## baddeleyite (ZrO2), barium on the zirconium site (Ba_Zr), charge -2, atom: O with 2 Zr at 1.94 to 2.07 Å and 1 Ba at 2.42 Å, 2.4 Å from the defect
PBEsol ΔSCF on r²SCAN geometries results
remark: such values missed their lab check; HSE06 may give another structure
oxygen 1s core-electron binding energy minus its value at the same site in the defect-free lattice: -0.86 eV
O 1s core-level binding energy shift relative to the average over O sites in the perfect crystal: -1.08 eV

## B1 MgO, sulfur on the oxygen site (S_O), net spin 0 μB at charge +4 and 1 μB at charge +3
HSE06 results
remark: one charge is never the lowest (negative U); an unsure charge correction; from an extrapolated curve; such values missed their lab check
Franck–Condon shift dFC in charge state +4, from the geometry of charge state +3: 3.12 eV

## amorphous Al2O3 with 7.2 OH per nm², reaction O-H* + SiMe(NMe2)3 → O-SiMe(NMe2)2* + HNMe2 (SiMe(NMe2)3 = tris(dimethylamino)(methyl)silane), 1.11 nm² cell, gas at 10 Pa
transition-state theory on HSE06-D3(BJ)//r²SCAN+rVV10 results
remark: r2SCAN+rVV10 missed its lab check on sticking probabilities; a higher saddle may lie on the way; one patch of a glass that a learned potential made; the slab has a lower form
common logarithm of the net per-site reaction rate in s⁻¹ at 150 °C, competition from other reactions ignored: -3.0
common logarithm of the net per-site reaction rate in s⁻¹ at 250 °C, competition from other reactions ignored: -3.5
common logarithm of the net per-site reaction rate in s⁻¹ at 350 °C, competition from other reactions ignored: -3.9
common logarithm of the net per-site reaction rate in s⁻¹ at 450 °C, competition from other reactions ignored: -4.1

## manganese on the Ni sublattice at the Σ3 (111)[1-10] symmetric tilt grain boundary in NiAl with the CsCl structure, 1.76 solute atoms per nm²
LDA + Landauer transport results
remark: the same calculation in r2SCAN missed its lab check on pure metals' clean boundaries; what a magnetic solute adds depends strongly on the functional; may not be converged
AR_↑: 1.51 fΩ m²
RA_↓: 2.44 fΩ m²

## amorphous In-Ga oxide (In:Ga = 1:1), O atom (neighbours Ga at 1.88 Å (which has 4 O), Ga at 1.90 Å (4 O), In at 2.09 Å (5 O); 2.52 Å from the defect) at interstitial H (charge -1; as H on metal; nearest metals Ga at 1.6 Å, In at 1.9 Å, Ga at 2.7 Å, In at 2.9 Å and Ga at 3.0 Å)
LAK on r²SCAN geometries results
remark: such values missed their lab check; a learned potential made the glass; usually not the lowest form at this charge
C_Q(¹⁷O): 5.51 MHz
quadrupolar asymmetry parameter ηQ: 0.18

## fluorinated wurtzite ZnO(10-10) with 11.9 F/nm², etch step *ZnF2 + HF(g) → *ZnF2-F + H (on 1 O) (HF splitting its H-F bond), 1.34 nm² cell
r²SCAN+rVV10 results
remark: the surface is metastable, as it has a lower form
bond distance of the new Zn–F bond in the final state: 1.90 Å

## gas-phase ion-pair formation e⁻ + ZnMe(NHMe) → ZnMe⁻ + NHMe⁺ (rearranged) + e⁻
B2GP-PLYP-D3(BJ)//ωB97X-D3(BJ) results
remark: not checked against measurements
minimum energy thermochemically required for the reaction at 0 K: 8.43 eV

## a-In-Ga-O (cation ratio In:Ga = 1:5), Ga atom (bonded to 5 O; 3.79 Å from the defect) at an O vacancy (charge +2; the missing O was bonded to 3 Ga; nearest metals Ga at 2.1 Å, Ga at 2.6 Å, Ga at 2.7 Å, Ga at 3.1 Å and Ga at 3.4 Å)
HSE06 on r²SCAN geometries results
remark: such values missed their lab check; a learned potential made the glass; includes a lasting rearrangement of the glass
C_Q(⁷¹Ga): -13.2 MHz